At the PET-OMat-S (machine-learned potential) level, the neutral manganese vacancy in TaMnCo2 (Fm-3m) (supercell size: 32 atoms, reference: pure elements) shows an E_form of 2.28 eV.
At the PET-OMat-S (machine-learned potential) level, the neutral indium vacancy (site 3 of 3) in CoIn6 (P4/mmm) (In-rich environment, 28 atoms per supercell) shows an E_form of 0.26 eV.
At the BEEF-vdW level, a neutral W vacancy (next to 4 Ti and 4 W) in TiTaW2 (F-43m) (32-atom cell, from the pure elements) (remark: doubtful: it includes the strain energy of another functional's geometry) shows an E_form of 3.59 eV.
At the PBEsol level, the neutral lanthanum vacancy in La2CrIr3P4 (P-4m2) (supercell size: 30 atoms, reference: pure elements) (remark: not the ground state) shows an E_form of 4.86 eV.
At the r²SCAN+SOC level, a neutral zinc antisite on the tellurium site in Y6ZnTe2 (P-62m) (supercell size: 27 atoms, reference: pure elements) shows an E_form of 2.76 eV.
According to PET-OMat-S (machine-learned potential), the neutral sulfur vacancy (site 3 of 3) in Zn6S5Te (C2) (supercell size: 36 atoms, reference: pure elements) has an E_form of 3.16 eV.
At the HSE06 level, the neutral zinc vacancy (site 4 of 4) in ordered Mg0.125Zn0.875O (C2) (supercell size: 32 atoms, reference: pure elements) (remark: doubtful: it includes the strain energy of another functional's geometry) shows an E_form of 7.23 eV.
At the r2SCAN level, a neutral lithium antisite on the manganese site in LiMnSb (P4/nmm) (supercell size: 24 atoms, reference: pure elements) shows an E_form of -0.13 eV.
According to PBEsol, the neutral arsenic vacancy (site 2 of 2) in Ga5NAs4 (Imm2) (supercell size: 30 atoms, reference: pure elements) has an E_form of 2.51 eV.
According to r2SCAN, a neutral O interstitial in In6GaPAs6 (R3m) (42-atom cell, from the pure elements) has an E_form of -0.79 eV.
At the PET-OMat-S (machine-learned potential) level, a neutral N-on-Ga antisite in SrCuGaN (P4/nmm) (32-atom cell, from the pure elements) shows an E_form of 1.64 eV.
At the PET-OMat-S (machine-learned potential) level, the neutral gold vacancy in Co2AuSe4 (I41/amd) (supercell size: 28 atoms, reference: pure elements) shows an E_form of 0.34 eV.
At the PET-MAD-S 1.6 (machine-learned potential) level, a neutral nitrogen interstitial defect in La2PdAgGe2 (P-6m2) (supercell size: 24 atoms, reference: pure elements) shows an E_form of -0.64 eV.
At the WC level, a neutral yttrium antisite on the scandium site (site 2 of 2) in Y2Sc4InN7 (C2/m) (supercell size: 42 atoms, reference: pure elements) (remark: doubtful: it includes the strain energy of another functional's geometry) shows an E_form of 0.49 eV.
At the LDA level, a neutral copper interstitial defect in CsIrS2 (P63/mmc) (supercell size: 32 atoms, reference: pure elements) (remark: doubtful: it includes the strain energy of another functional's geometry) shows an E_form of 2.73 eV.
According to SCAN+rVV10, the neutral tin vacancy in Pb2SnBr6 (R-3m) (supercell size: 36 atoms, reference: pure elements) (remark: doubtful: it includes the strain energy of another functional's geometry) has an E_form of 1.52 eV.
At the HSE06 level, the neutral gallium vacancy in Rh2AgGa2 (P4/mbm) (supercell size: 30 atoms, reference: pure elements) (remark: doubtful: it includes the strain energy of another functional's geometry) shows an E_form of 2.96 eV.
At the rSCAN level, the neutral silicon vacancy in lutetium pyrosilicate (P41212) (supercell size: 44 atoms, reference: pure elements) (remark: doubtful: it includes the strain energy of another functional's geometry) shows an E_form of 13.74 eV.
According to r2SCAN, a neutral gallium antisite on the zirconium site (8-fold site) in Zr3Ru4Ga (P4/mmm) (supercell size: 32 atoms, reference: pure elements) has an E_form of 0.62 eV.
According to PBEsol, a neutral manganese antisite on the germanium site in Ba3MnGe2O8 (P-3m1) (supercell size: 28 atoms, reference: pure elements) has an E_form of 0.67 eV.
According to r²SCAN+SOC, the neutral nitrogen vacancy (site 2 of 6) in W5MoN6 (P3m1) (supercell size: 48 atoms, reference: pure elements) (remark: doubtful: it includes the strain energy of another functional's geometry) has an E_form of 1.61 eV.
At the MS-B86bl level, the neutral silicon vacancy (next to 4 Si, 2 Ti and 2 Zr) in ordered Zr0.5Ti0.5CuSi2 (P4mm) (supercell size: 32 atoms, reference: pure elements) (remark: doubtful: it includes the strain energy of another functional's geometry) shows an E_form of 2.11 eV.
At the rMS-RPBEl level, a neutral zirconium antisite on the zinc site in ZrCu2Zn (Fm-3m) (supercell size: 32 atoms, reference: pure elements) (remark: doubtful: it includes the strain energy of another functional's geometry) shows an E_form of 1.80 eV.
According to PBEsol, the neutral yttrium vacancy in Y2CoZn (Fm-3m) (supercell size: 32 atoms, reference: pure elements) (remark: doubtful: the cells may be in different spin or electronic states, so their differences needn't come from the stated change) has an E_form of 2.77 eV.